Compound & System & Functional & Remark & Result \\
\hline
fluorine-passivated Si(100)-2×1 surface with one fluorine atom on each dimer atom & etch step (*Si)2(*SiF)SiF + HF(g) → (*Si)2SiF2 + *SiHF (HF breaking the Si-Si dimer bond; biaxially strained by -2%), supercell cross-section 1.14 nm² & transition-state theory on HSE06-D3(BJ)//r2SCAN+rVV10 with a ωB97M-V cluster correction & r2SCAN+rVV10 missed its lab check on barriers & log10 of the forward rate per vacant site (s⁻¹) from the gas at a reactant partial pressure of 1 Torr and 25 °C -18.7; log10 of the forward rate per vacant site (s⁻¹) from the gas at a reactant partial pressure of 1 Torr and 250 °C -9.4; log10 of the forward rate per vacant site (s⁻¹) from the gas at a reactant partial pressure of 1 Torr and 600 °C -4.4; base-10 logarithm of the first-order rate constant in s⁻¹ for reaction of the adsorbed reactant at 25 °C -13.9; base-10 logarithm of the first-order rate constant in s⁻¹ for reaction of the adsorbed reactant at 250 °C -2.7; base-10 logarithm of the first-order rate constant in s⁻¹ for reaction of the adsorbed reactant at 600 °C 3.3 \\
4H-SiC(0001) with bilayer-height steps and H termination away from the reaction site & reaction SiH2(g) + CH3* → CH2(SiH3)* (insertion in a surface bond) at a surface C atom at a step's edge, H on an adjacent C, 2.62 nm² surface cell & transition-state theory on rev-vdW-DF2//r2SCAN+rVV10 & not checked against measurements; a structure isn't fully relaxed & log10 of the rate in s⁻¹ per unoccupied site for gas-phase reactant at 1 Torr crossing the barrier at 1100 °C 1.2; log10 of the rate in s⁻¹ per unoccupied site for gas-phase reactant at 1 Torr crossing the barrier at 1350 °C 1.5; log10 of the rate in s⁻¹ per unoccupied site for gas-phase reactant at 1 Torr crossing the barrier at 1600 °C 1.8 \\
bare germanium (001) wafer surface, 2×1 reconstructed & reaction SiH2Cl2(g) → SiHCl2* + H* (dissociative adsorption; SiHCl2 goes to the Sn atom and H to the Ge atom) at neighbouring atoms of two dimers in one row (bare Ge and bare Sn), periodic surface cell, 2.56 nm² & transition-state theory on HSE06-D3(BJ)//r2SCAN+rVV10 & r2SCAN+rVV10 missed its lab check on barriers & log10 of the rate in s⁻¹ per unoccupied site for gas-phase reactant at 1 Torr crossing the barrier at 300 °C -0.2; log10 of the rate in s⁻¹ per unoccupied site for gas-phase reactant at 1 Torr crossing the barrier at 400 °C 0.0; log10 of the rate in s⁻¹ per unoccupied site for gas-phase reactant at 1 Torr crossing the barrier at 500 °C 0.2; log₁₀ of the first-order rate constant for reaction from the adsorbed state, in s⁻¹, at 300 °C 6.0; log₁₀ of the first-order rate constant for reaction from the adsorbed state, in s⁻¹, at 400 °C 6.8; log₁₀ of the first-order rate constant for reaction from the adsorbed state, in s⁻¹, at 500 °C 7.4 \\
α-cristobalite SiO2(101) with 4.9 single silanols per nm² & etch step (*O)2SiF2 + CF2(g) → (*O)SiF2-CF2-*O (CF2 inserting into the Si-O back bond; once the site has reacted with 1 HF), 1.63 nm² cell & transition-state theory on HSE06-D3(BJ)//r2SCAN+rVV10 & r2SCAN+rVV10 missed its lab check on barriers & base-10 logarithm of the forward rate per unoccupied site in s⁻¹, from the gas at 1 Torr, 25 °C -5.1; base-10 logarithm of the forward rate per unoccupied site in s⁻¹, from the gas at 1 Torr, 250 °C -2.6; base-10 logarithm of the forward rate per unoccupied site in s⁻¹, from the gas at 1 Torr, 600 °C -1.1; log10 of the first-order rate constant in s⁻¹ for reaction of the adsorbed reactant at 25 °C 0.0; log10 of the first-order rate constant in s⁻¹ for reaction of the adsorbed reactant at 250 °C 4.7; log10 of the first-order rate constant in s⁻¹ for reaction of the adsorbed reactant at 600 °C 7.2 \\